DFT results

Compound	System	Functional	Remark	Result
stack of Al2O3 on 4H-SiC(0001)	interface 1, the Si face, (0001), of 4H-SiC against Al2O3	TASK	one small model of the interface; the same calculation in HSE06 missed its lab check	valence band offset (VBM of 4H-SiC less that of amorphous Al2O3) 1.39 eV; conduction band offset (CBM of amorphous Al2O3 less that of 4H-SiC) 1.78 eV
ZrO2/SiO2 stack on a (001)-oriented silicon substrate, with SiO2 next to the silicon	interface 3, the second interface of SiO2 with ZrO2	HSE06	one small model of the interface; this method missed its lab check	valence band offset, VBM of amorphous SiO2 minus VBM of amorphous ZrO2 -0.55 eV; conduction band edge offset between amorphous SiO2 and amorphous ZrO2 (positive when the SiO2 edge is lower) -1.86 eV
a stack of nitrided SiO2 on the polar faces of 4H-SiC	interface 1, the Si face, (0001), of 4H-SiC against nitrided SiO2	HSE06	one small model of the interface; this method missed its lab check	valence band offset (VBM of 4H-SiC less that of amorphous SiO2) 2.56 eV; conduction band offset (CBM of amorphous SiO2 less that of 4H-SiC) 1.78 eV
HfO2/SiO2 stack on a (001)-oriented silicon substrate, with SiO2 next to the silicon	interface 1, the upper (001) face of Si against SiO2	TASK	one small model of the interface; the same calculation in HSE06 missed its lab check	VBO, Si relative to a-SiO2, Ev(Si) − Ev(a-SiO2) 3.73 eV; conduction band offset (CBO) of amorphous SiO2 relative to Si, positive if the amorphous SiO2 CBM is higher 3.76 eV
Si4O5N2 deposited on Si(001)	at interface 1	r²SCAN	one small model of the interface; the same calculation in HSE06 missed its lab check	VBO, Si relative to a-Si4O5N2, Ev(Si) − Ev(a-Si4O5N2) 2.10 eV; conduction band offset (CBO) of amorphous Si4O5N2 relative to Si, positive if the amorphous Si4O5N2 CBM is higher 2.18 eV
stack of Si3N4 on the polar faces of Al0.25Ga0.75N	interface (2): Si3N4/Al0.25Ga0.75N, Al0.25Ga0.75N surface orientation (000-1), N-face	HISS	one small model of the interface; the same calculation in HSE06 missed its lab check	valence-band offset between Al0.25Ga0.75N and amorphous Si3N4, positive when the Al0.25Ga0.75N VBM is higher -0.45 eV; CB offset for electrons in Al0.25Ga0.75N at the barrier of amorphous Si3N4, EC(a-Si3N4) − EC(Al0.25Ga0.75N) 1.12 eV
pseudomorphically strained In0.5Ga0.5As layer on InP(001)	at interface 2	HSE06	the alloy is an ordered stand-in; this method missed its lab check	valence band offset (VBM of In0.5Ga0.5As less that of InP) 0.46 eV
a stack of amorphous SiO2 on β-Ga2O3(001)	interface 1	HSE06	one small model of the interface; this method missed its lab check	valence band offset (VBM of β-Ga2O3 less that of amorphous SiO2) 0.16 eV; conduction band offset (CBM of amorphous SiO2 less that of β-Ga2O3) 3.12 eV
stack of nitrided SiO2 on Si(001)	at interface 1	HSE06	one small model of the interface; this method missed its lab check	VBO, Si relative to a-SiO2, Ev(Si) − Ev(a-SiO2) 3.81 eV; conduction band offset (CBO) of amorphous SiO2 relative to Si, positive if the amorphous SiO2 CBM is higher 2.53 eV
Al2O3 deposited on Si(001)	interface 1, the upper (001) face of Si against Al2O3	TASK	one small model of the interface; the same calculation in HSE06 missed its lab check	VBO, Si relative to a-Al2O3, Ev(Si) − Ev(a-Al2O3) 1.85 eV; conduction band offset (CBO) of amorphous Al2O3 relative to Si, positive if the amorphous Al2O3 CBM is higher 3.27 eV
stack of orthorhombic HfO2(100) on amorphous SiO2	at interface 2	HSE06	one small model of the interface; this method missed its lab check	valence band offset (VBM of orthorhombic HfO2 less that of amorphous SiO2) 0.42 eV; conduction band offset (CBM of amorphous SiO2 less that of orthorhombic HfO2) 1.02 eV
Al2O3 deposited on Ge(001)	interface 2, the lower (001) face of Ge against Al2O3	HISS	one small model of the interface; the same calculation in HSE06 missed its lab check	VBO, Ge relative to a-Al2O3, Ev(Ge) − Ev(a-Al2O3) 2.70 eV; conduction band offset (CBO) of amorphous Al2O3 relative to Ge, positive if the amorphous Al2O3 CBM is higher 2.88 eV
a stack of HfO2 on GaAs(110)	interface 2, the lower (110) face of GaAs against HfO2	r²SCAN	one small model of the interface; the same calculation in HSE06 missed its lab check	valence-band offset between GaAs and amorphous HfO2, positive when the GaAs VBM is higher 2.56 eV; CB offset for electrons in GaAs at the barrier of amorphous HfO2, EC(a-HfO2) − EC(GaAs) 1.03 eV
single GaS sheet placed on a single polar sheet of CuInP2S6	commensurate √3×√3/1×1 stack, 30° relative rotation, matching strain applied to the polar layer, its dipole moment directed away from GaS, which faces its copper-free side	r2SCAN+rVV10	not checked against measurements	energy of the GaS valence-band top with respect to the polar layer's valence-band top 0.180 eV; GaS VBM vs. vacuum below the polar layer -5.925 eV; ΔEC (GaS − polar layer) 0.986 eV; GaS conduction band edge position versus the vacuum level outside the polar layer's bottom surface -3.214 eV
stack of Al2O3 on In-terminated InP(001)	interface 1, the upper cation-terminated (001) face of InP against Al2O3	r²SCAN	one small model of the interface; the same calculation in HSE06 missed its lab check	valence-band offset between InP and amorphous Al2O3, positive when the InP VBM is higher 1.15 eV; CB offset for electrons in InP at the barrier of amorphous Al2O3, EC(a-Al2O3) − EC(InP) 2.23 eV
thin-film stack with amorphous Al2O3 over amorphous InGaZn4O7	at interface 2	TASK	one small model of the interface; the same calculation in HSE06 missed its lab check	valence band offset, VBM of amorphous InGaZn4O7 minus VBM of amorphous Al2O3 0.29 eV; conduction band edge offset between amorphous InGaZn4O7 and amorphous Al2O3 (positive when the InGaZn4O7 edge is lower) 3.58 eV